Calculated properties

We ran rev-vdW-DF2 on ZnSnTe<sub>2</sub> (Pmmn) and found that its cell volume per atom is 31.4 Å^3/atom.